Simulation summary

Task: estimate the r2SCAN meta-GGA result for In3GaPSb3 (Amm2).
Answer: unit-cell parameter a 4.444 Å, b lattice parameter 8.908 Å and c-axis lattice parameter 12.57 Å

Task: estimate the PET-OMAD-S (machine-learned potential) result for the (100) surface plane of HfZrN (#31) (6.6-Å-thick slab).
Answer: surface energy σ 2.3 J/m²

Task: estimate the PBE+D3(BJ) result for a two-dimensional (2D) nanosheet of ordered In0.5Ga0.5S (#160) (2 layers thick) (remark: doubtful).
Answer: CBM depth below vacuum 4.8 eV

Q: What does PBE+D3(BJ) give for the (110) surface of orthorhombic Sr2Ge (Pnma) (4.4 Å film)?
A: The computed energy gap is 0.0 eV.

Task: estimate the DFT (PBEsol) result for La substituting for Sr (site 2 of 3) in Sr3ZrTiRuO9 (P3m1) (16.7% La) (remark: doubtful: the cell's symmetry or starting geometry may have kept it from a lower structure).
Answer: average distance from the impurity site to the 12 nearest atoms 2.785 Å

Task: estimate the DFT (PBEsol) result for LaOs2Si2 (#139).
Answer: formation energy from the elements -0.7 eV/atom

Task: estimate the DFT (PBE) result for SnGeSi4N8 (#160).
Answer: unit-cell parameter a 5.702 Å and c-axis lattice parameter 14.27 Å

Q: What does DFT (PBEsol) give for the C_{N} defect in Hf3AlN (#63) (1 out of 6)?
A: The unit-cell parameter a is 3.285 Å, the b lattice parameter is 11.31 Å, the c-axis lattice parameter is 8.840 Å, the average distance from the impurity site to the 6 nearest atoms is 2.244 Å and the relative variation of the volume per atom is 0.669 %.

Q: What does r2SCAN meta-GGA give for the neutral Si_{Sn} defect in GeSiCSn (#186) (32 atoms per supercell, pure elements as reference)?
A: The formation energy is 0.0 eV.

Task: estimate the r2SCAN+rVV10 result for a sheet of ZrMoS4 (Pmma) (2 layers).
Answer: vacuum work function 6.4 eV

Q: What does rev-vdW-DF2 give for a sheet of SnMgTiTe4 (R3m) (2 layers) (remark: doubtful)?
A: The vacuum work function is 5.1 eV.

Q: What does DFT (PBEsol) give for ordered Mg0.5Zn0.5O (#25)?
A: The unit-cell parameter a is 3.005 Å, the b lattice parameter is 4.240 Å and the c-axis lattice parameter is 8.992 Å.

Q: What does r2SCAN+rVV10 give for ordered Ta0.25Nb0.75N (#187)?
A: The mean density of states in a window of roughly ±0.4 eV centred on EF is 0.085 states/eV per atom.

Q: What does PBE+D3(BJ) give for a sheet of PtPBr (P3m1) (3 layers)?
A: The mean NN distance is 2.479 Å, the vertical distance between the top and bottom atoms is 15.08 Å and the average layer spacing d_avg is 6.017 Å.

Task: estimate the DFT (PBE) result for the (100) surface plane of FeNiB2 (#31) (9.2-Å-thick slab) (remark: doubtful).
Answer: mean NN distance 1.942 Å, slab thickness d between the centres of the outermost atoms 7.726 Å and shortest nearest-neighbor distance 1.789 Å

Task: estimate the DFT (PBEsol) result for VNbO4 (#44).
Answer: net magnetization 0.3 μ_B/atom